| Formula | Space group | Functional | Density ρ [g/cc] | Decomposition energy ΔEd (compound minus competing phases) [meV per atom] | Cohesive energy per atom [eV per atom] |
|---|---|---|---|---|---|
| Li3InCl6 | Fmmm | r²SCAN+rVV10 | 2.82 | 13 | 3.39 |